First-principles data

We ran DFT-r2SCAN on In<sub>5</sub>C<sub>3</sub>N in #186 (remark: doubtful: the result may have an error that comes from the set-up or the analysis) and found that its average distance from the In site to the atoms in its nearest-neighbour shell is 2.231 Å.
We ran SevenNet-0 (machine-learned potential) on SrIrAlO<sub>6</sub> in #163 and found that its incompressibility is 81 GPa.
When Ir<sub>5</sub>Ag in #123 (at the lattice parameters of Ir<sub>5</sub>Cu) is calculated with DFT-r2SCAN, the incompressibility is 404 GPa.
We ran SevenNet-l3i5 (machine-learned potential) on Mg<sub>2</sub>AgO<sub>6</sub>Br in #146 and found that its G<sub>VRH</sub> is 46.14 GPa, its E<sub>VRH</sub> is 123.0 GPa, its c<sub>11</sub> is 218.3 GPa, its c<sub>12</sub> is 129.7 GPa, its c<sub>13</sub> is 72.37 GPa and its c<sub>33</sub> is 156.8 GPa.